Cl loss from SiCl4* to give SiCl3* and Cl* on the Si-terminated (112) facet of tetragonal-phase WSi2 already carrying 2.4 O adatoms per nm², surface cell area 1.24 nm²
functional: RPBE//rev-vdW-DF2
remark: the layer has a lower arrangement that the search missed; counts from the reactant's rearranged layer; the top may be too high, as its layer is in a higher form than the reactant's; the clean surface's value is doubtful; it binds differently on the clean surface
transition-state energy relative to that on the clean surface, both referenced to the gas phase: 0.38 eV

α-quartz SiO2 [P3_221, no. 154], Ga_Si–S_O pair, charge +2, spin 1/2, about C1 symmetry, nucleus: O with 1 S at 1.58 Å and 1 Si at 1.74 Å, 1.58 Å from the atom with the most spin
functional: HSE06
¹⁷O hyperfine coupling (Axx + Ayy + Azz)/3: -21.3 MHz
¹⁷O dipolar hyperfine coupling T (A∥ = a_iso + 2T): -31.1 MHz
CQ(¹⁷O): -9.86 MHz
EFG asymmetry (Vxx − Vyy)/Vzz: 0.15
local spin population from Voronoi analysis: 0.170 electrons
s-projected spin magnetization within the atom's PAW sphere: 0.004 electrons